## Ag9Cu(101) slab (P4/mmm), 11.3 Å slab
PBEsol results
remark: doubtful
work function φ: 4.35 eV

## Y6Al2N (Fm-3m), (111) surface, 16.4 Å film
r²SCAN+SOC results
remark: doubtful: it includes the strain energy of another functional's geometry
specific surface energy: 1.10 J m-2

## Sc2FeAg(110) slab (P4/mmm), 4.4 Å slab
HISS+SOC results
remark: doubtful
work function φ: 3.04 eV

## tantalum disulphide, 2D form
vdW-DF-cx results
remark: doubtful: the cell's symmetry or starting geometry may have kept it from a lower structure
work function φ: 6.07 eV

## L12 Pt3In(111) slab, 9.2 Å slab
r²SCAN results
average nearest-neighbor distance ⟨d_NN⟩: 2.789 angstrom
extent of the slab's atomic coordinates along the surface normal: 7.323 angstrom
min. internuclear distance: 2.780 angstrom

## NbVO5(100) slab (P4/nmm), 16.9 Å slab
HSE06 results
computed smallest direct gap: 3.158 eV

## Ti3TaC2N2 (R-3m), (11-20) surface, 7.6 Å film
HSE06 results
density of states within about 0.2 eV of the Fermi energy: 0.316 states/eV per atom

## PbCd2SeTe2(010) slab (Cm), 4.5 Å slab
HSE06 results
electron affinity (EA): 3.17 eV

## KO3I (P21/m), (010) surface, 12.7 Å film
PBEsol results
average nearest-neighbor distance ⟨d_NN⟩: 1.978 angstrom
extent of the slab's atomic coordinates along the surface normal: 11.30 angstrom
min. internuclear distance: 1.809 angstrom

## Ti2FeIr(110) slab (Fm-3m), 4.3 Å slab
r²SCAN results
remark: doubtful
work function φ: 4.30 eV

## MgV5Ru6, (001)-oriented film, slab thickness ca. 13 Å, Miller indices {110} in the underlying cubic lattice, Fe substitution at the outermost Ru positions
PBEsol results
remark: doubtful
computed energy band gap: 0.00 eV

## Ba4Ag2N (P21/m)
r²SCAN+SOC results
remark: doubtful: it includes the strain energy of another functional's geometry
ΔH_f: -0.34 eV/atom

## fergusonite LuNbO4 (C2/c), Ca substituting for Lu, 1 in 4
r²SCAN+D3(BJ) results
total magnetic moment per cell: 0.971 μ_B
largest on-site spin moment: 0.074 μ_B

## Pt4Cu3Al3 (P3m1), neutral Pt vacancy (next to 4 Al and 4 Cu), 30-atom cell, from the pure elements
HSE06 results
remark: doubtful: it includes the strain energy of another functional's geometry
defect formation enthalpy ΔH_f: 1.78 eV

## HfZr2S6 (R-3), 2D form, thickness of 2 layers
rVV10 results
computed smallest direct gap: 1.556 eV

## LaPdIn(10-10) slab (P-62m), 13.1 Å slab
r²SCAN results
specific surface energy: 1.12 J m-2

## Ba2CdS3 (Pnma), Sc substituting for Ba (10-fold site), 1 in 16
PBEsol results
substitution energy E_sub: 2.27 eV

## Li2SeI6 (R-3)
PBEsol+D3(BJ) results
conduction-band effective mass: 0.82 m_0

## NbAu4Ag(110) slab (P4/mmm), 8.1 Å slab
HSE06 results
work function φ: 4.54 eV

## ScZrPtPd, (110)-oriented film, ~9 Å thick, outermost Pd replaced by Ni
PBEsol results
density of states within about 0.2 eV of the Fermi energy: 0.828 states/eV per atom

## Al5PAs2Sb2 (R3m), neutral Al vacancy defect (site 4 of 5), 70-atom host supercell, chemical potentials taken from the elemental phases
PET-OMat-S (machine-learned potential) results
defect formation enthalpy ΔH_f: 3.36 eV

## Hf3ZrRu4 (Pmmm), neutral H at an interstitial site, 32-atom host supercell
PBEsol results
density of states within about 0.4 eV of the Fermi energy: 0.369 states/eV per atom

## Zr4CuAs(101) slab (P4/mcc), 6.2 Å slab
HSE06 results
computed energy band gap: 0.00 eV

## B-Ta2O5 (C2/c), (001) surface, 8.1 Å film
PBEsol results
electron affinity (EA): 5.43 eV
expt.: Ta2O5 (phase not stated): electron affinity 3.2 eV